Simulation summary

Crystal; Space group; Case; Method; Remark; Energy relative to the P-42m order [meV/atom]
Al2MgSe4; P-42m, tetragonal; P222 configuration; LDA; doubtful: it includes the strain energy of another functional's geometry; 0.044